Calculations on La1 Mn1 N2 in Pmmn (at 600 K) with r2SCAN yield a cutoff frequency for 50% of the phonon heat transport in 100 nm grains of 111 1/cm and a cutoff frequency for 90% of the phonon heat transport in 100 nm grains of 488 1/cm.
Calculations on Cs2 Li1 S4 V1 in Fddd (at 300 K) with r2SCAN+rVV10 yield a cutoff frequency for 50% of the phonon heat transport in 100 nm grains of 45 1/cm and a cutoff frequency for 90% of the phonon heat transport in 100 nm grains of 219 1/cm.
With r2SCAN+rVV10, we obtain for Ba2 Mg2 P3 in C2/m (at 300 K) a cutoff frequency for 50% of the phonon heat transport in 100 nm grains of 53 1/cm and a cutoff frequency for 90% of the phonon heat transport in 100 nm grains of 195 1/cm.
With r2SCAN+U, we obtain for Ba1 Co1 O8 V2 in P3̄ (at 600 K) a cutoff frequency for 50% of the phonon heat transport in 100 nm grains of 83 1/cm and a cutoff frequency for 90% of the phonon heat transport in 100 nm grains of 444 1/cm.
With r2SCAN+U, we obtain for Bi2 Mn1 O6 Zn1 in R3 (at 300 K) a cutoff frequency for 50% of the phonon heat transport in 100 nm grains of 48 1/cm and a cutoff frequency for 90% of the phonon heat transport in 100 nm grains of 188 1/cm.
Calculations on 9R-BaMnO3 in R-3m (at 600 K) with r2SCAN+U yield a cutoff frequency for 50% of the phonon heat transport in 100 nm grains of 84 1/cm and a cutoff frequency for 90% of the phonon heat transport in 100 nm grains of 393 1/cm.
Calculations on Cs1 P2 S7 V1 in C2 (at 300 K) with r2SCAN yield a cutoff frequency for 50% of the phonon heat transport in 100 nm grains of 54 1/cm and a cutoff frequency for 90% of the phonon heat transport in 100 nm grains of 255 1/cm.
Calculations on Mg2CoH5 in P4/nmm (at 300 K) with r2SCAN yield a cutoff frequency for 50% of the phonon heat transport in 100 nm grains of 130 1/cm and a cutoff frequency for 90% of the phonon heat transport in 100 nm grains of 218 1/cm.